DFT results

TiFeIrGa (F-43m)
functional: HSE06 hybrid DFT
lattice parameter a: 5.954 Å
density: 11.51 g cm⁻³
mean distance to the closest neighbouring atom: 2.578 Å
avg. distance from Ga to its 8 NNs: 2.578 Å